{"compound": "CH3CCH2N(CH3)CH3* → CH3CCHN(CH3)CH3* + H* on Al/Ni-terminated NiAl(110)", "method": "optB88-vdW//rev-vdW-DF2", "remark": "the same calculation in rev-vdW-DF2 missed its lab check", "activation energy from the adsorbed reactant [eV]": 0.65}
{"compound": "*CH2NC(CH3)NC → *CHNC(CH3)NC + *H over Ru(0001)", "method": "rev-vdW-DF2", "length of the breaking C-H bond in the transition state [Å]": 1.59, "modulus of the imaginary harmonic frequency of the transition structure on a rigid slab [cm⁻¹]": 808, "q_Bader(ads) at the TS [e]": -0.90, "ZPVE correction to the forward barrier height [eV]": -0.15}
{"compound": "gas-phase bond cleavage in InFCl2⁻ yielding InFCl + Cl⁻", "method": "ωB97M-V//ωB97X-D3(BJ)", "remark": "not checked against measurements", "dissociation energy at 0 K [eV]": 2.50}
{"compound": "*CH3N(C)CH2CNCH2 → *CH3N(C)CH2CNCH + *H over Ni(111)", "method": "harmonic transition-state theory on RPBE//rev-vdW-DF2", "log10 k_fwd (s⁻¹) at 200 °C": 8.6, "log10 k_fwd (s⁻¹) at 300 °C": 9.5, "log10 k_fwd (s⁻¹) at 400 °C": 10.1, "log10 of the reverse rate constant in s⁻¹ at 300 °C, per site at unit coverages": 7.9}
{"compound": "freestanding (-101)-oriented monoclinic HfO2 (P21/c) thin film with a thickness of 8 cation layers", "system": "under +3% biaxial strain, clean surfaces", "method": "LDA on r2SCAN+rVV10 geometries", "remark": "not checked against measurements", "γ_surf (mean of both faces, relative to the equally strained crystal) [J/m2]": 1.47, "energy above the unstrained bulk P21/c phase [meV per cation]": 535.0, "energy of the corresponding bulk at the same strain with respect to unstrained monoclinic (P21/c) bulk [meV per cation]": 112.8, "size of the vacuum-level shift from one face to the other [eV]": 0.00}
{"compound": "rock salt Al0.75Sc0.25N with Ca on 4.17% of the cation sites and Zr on 4.17% of the cation sites", "system": "stress-free, one quasi-random Al32Sc12Zr2Ca2N48 cell", "method": "r2SCAN meta-GGA", "remark": "not checked against measurements", "a [Å]": 4.242}
{"compound": "InGaZnO4", "space_group": "P2/m", "system": "Ir on Ga's site, with its cations ordered, net spin 0 μB at charge +2 and 1 μB at charge +1", "method": "r2SCAN + one-dimensional multiphonon theory with HSE06 coupling", "remark": "a lower electronic state was found; from an extrapolated curve; other routes probably dominate; depends on where the coupling is taken; such values missed their lab check badly, and real capture can be far faster", "electron-capture cross section of the +2 charge state at 300 K, direct multiphonon process [cm²]": 3.5e-16}
{"compound": "amorphous SiO2 with 4.1 OH per nm²", "system": "reaction O-H* + Ru(EtCp)2 → O-Ru(EtCp)* + EtCpH (Ru(EtCp)2 = bis(ethylcyclopentadienyl)ruthenium) at a full inhibitor layer of benzotriazole (bound by benzotriazole + OH* → C6H4N3* + H2O; 2.1 per nm²), 1.45 nm² cell, gas at 10 Pa", "method": "transition-state theory on rev-vdW-DF2//r2SCAN+rVV10", "remark": "not checked against measurements; an unconfirmed saddle; one patch of a glass that a learned potential made; the slab has a lower form; with estimated vibrations", "Arrhenius activation energy of the surface reaction starting from the adsorbed state at 250 °C [eV]": 2.45, "log k (base 10, k in s⁻¹) for the surface reaction from the adsorbed state at 250 °C": -12.5, "log kb (base 10, backward reaction, s⁻¹) at 250 °C": 5.2, "log10 of the reactive sticking coefficient at 250 °C": -22.6}
{"compound": "In-Ga-Zn oxide (amorphous, 1:3:2 metal atomic ratio)", "system": "O atom (bonded to 1 In and 2 Ga; 2.98 Å from the defect) at interstitial H (charge +1; as a hydroxyl; nearest metals Zn at 2.5 Å, In at 2.5 Å, Ga at 2.5 Å, Zn at 2.6 Å and In at 2.7 Å)", "method": "HSE06 on r2SCAN geometries", "remark": "such values missed their lab check; a learned potential made the glass", "¹⁷O quadrupole coupling constant (C_Q) [MHz]": 5.66}
{"compound": "Si(100)-(2×1):H,OH with one of each on every dimer and all OH along the same edge of the row", "system": "surface O atom (bonded to H and Si, and to Al of the adsorbate; donating an H bond to O; level with the adsorbate-free surface's top heavy atom) beside intact adsorbed AlMe3, at a coverage of 0.85/nm²", "method": "r2SCAN+rVV10", "remark": "at best metastable, as a reacted form is lower", "O-H bond distance [Å]": 0.98, "O-Si bond distance [Å]": 1.72, "O(surface)-Al(adsorbate) bond distance [Å]": 1.95, "length of the hydrogen bond donated to oxygen, measured between H and the acceptor [Å]": 2.01}
{"compound": "gas-phase reaction SnCl3(OPh) → SnCl3 + OPh", "method": "CCSD(T)//PBE0-D3(BJ)", "remark": "not checked against measurements", "bond dissociation enthalpy at 298 K [kJ mol⁻¹]": 239.5}
{"compound": "a-Si3N4 with an areal density of 4.3 per nm² for NH2 and 4.3 per nm² for NH", "system": "reaction N-H* + MoO2Cl2 → N-MoO2Cl* + HCl at a full inhibitor layer of CF3C2H4SH (bound by CF3C2H4SH + NH2* → C3H4SF3* + NH3; 3.4 per nm²), in-plane cell area 1.16 nm²", "method": "ωB97M-V//r2SCAN+rVV10", "remark": "not checked against measurements; an unconfirmed saddle; its edge-sharing tetrahedra may be unusually reactive; one patch of a glass that a learned potential made; the slab has a lower form", "transition-state level, with the zero of energy at the separated reactants [eV]": 0.98, "transition-state energy relative to the adsorbed state [eV]": 1.54}